Computed values

## MnCdCl4, atomically thin sheet
HSE06 results
maximum local spin moment: 4.556 μ_B

## MnO (manganese(II) oxide) (P42/mmc)
r²SCAN results
remark: not the ground state
magnetic moment per atom: 1.87 μB per atom